Compound, Symmetry, Case, Method, Result
PtAl₄, R3̄m, -, BEEF-vdW, "resistivity times mean free path, ρλ (along c) 8.680 10⁻¹⁶ Ω m²"
ZnCdP4, Pc, +1.5% shear strain between [010] and [001], r2SCAN, calculated smallest direct gap 1.922 eV
MgSi2, R-3m, on the lattice of MgGe2, LDA, density of states within about 0.2 eV of the Fermi level 0.292 states/eV per atom; mean Fermi velocity 7.341 10⁵ m/s
HgPbSe₂, P4̄m2, +3% (110) biaxial strain, HSE06, strain normal to the (110) plane -5.298 %
VMo₂AlC₂, P6₃/mmc, -, SevenNet-0 (machine-learned potential), volume 12.0 Å³/atom
LaPdZnGa₂, F222, -, PET-OMat-S (machine-learned potential), volume 20.1 Å³/atom
HfAuCuZn, F4̄3m, -, WC, volume 15.6 Å³/atom
Cd₂SrBr₆, P6̄2m, -, r2SCAN, lowest optical phonon at the zone centre (negative if imaginary) -87.79 cm⁻¹; mean electronic relative permittivity 4.563; long-wavelength refractive index (mean over directions) 2.136